| formula | space group | system | functional | remark | result |
|---|---|---|---|---|---|
| Co3Si | - | (100) film, about 8 Å thick | r²SCAN | - | density of states within about 0.2 eV of the Fermi energy 0.580 states/eV per atom; electron spin polarization in an energy window around E<sub>F</sub> -46.35 %; max. atomic spin moment m<sub>s</sub> 1.796 Bohr magnetons |
| AgCu<sub>3</sub>Al<sub>3</sub> | No. 160 | - | r²SCAN | - | density of states within about 0.4 eV of the Fermi energy 0.274 states/eV per atom |
| CaIn6Sn | P4/mmm | Mg substituting for In (site 1 of 2), 1 in 24 | PBEsol | doubtful | density of states within about 0.4 eV of the Fermi energy 0.429 states/eV per atom |
| Ge<sub>6</sub>S<sub>3</sub>Se<sub>2</sub>Te | No. 8 | Al dopant on a Ge site (AlGe) (next to 4 S, 1 Se and 1 Te), 8.33% Al doping | PBEsol | - | unit-cell edge length a 12.70 angstrom; unit cell dimension b 3.873 angstrom; c-axis length 11.18 angstrom; doped-site bond distance d<sub>avg</sub>, averaged over the 6 nearest neighbours 2.613 angstrom; relative change in mean atomic volume -1.280 % |
| Ca8As5Se | I-4 | neutral As interstitial, 28-atom cell | r²SCAN | - | largest host-atom relaxation distance 0.568 angstrom |
| Co4Pt3 | I4/mmm | - | PBEsol | - | S-wave velocity of the polycrystalline material 2.771 km/s; θ<sub>D</sub>^el 396.2 K |
| ZB indium phosphide | - | Se dopant on an In site (SeIn), 1 of 16 replaced | PBEsol | - | net magnetic moment of the simulation cell (spin only) 0.926 Bohr magnetons; max. atomic spin moment m<sub>s</sub> 0.173 Bohr magnetons |
| (10-10)-oriented Ta<sub>2</sub>Ni<sub>3</sub>Ge surface | No. 194 | 4.2 Å thick film | SevenNet-l3i5 (machine-learned potential) | - | surface energy per unit area 2.06 J/m^2 |
| Cd<sub>6</sub>SSe<sub>2</sub>Te<sub>3</sub> | No. 25 | - | DD-r2SCANH | - | calculated widest DOS gap near the Fermi level E<sub>F</sub> 1.640 eV; calculated electronic gap between occupied and empty levels 1.640 eV |
| (110)-oriented Zr<sub>3</sub>Ag<sub>5</sub> surface | No. 123 | 11.8 Å thick film | HISS | - | work function Φ 4.21 eV |
| (001)-oriented IrIn<sub>2</sub>O<sub>6</sub> surface | No. 58 | 8.7 Å thick film | HSE06 | - | density of states within about 0.2 eV of the Fermi energy 0.196 states/eV per atom |
| Y2ScInN4 | Pmm2 | As substituting for N (next to 3 In, 2 Sc and 1 Y), 1 in 16 | r²SCAN | - | energy of substitution 2.47 eV |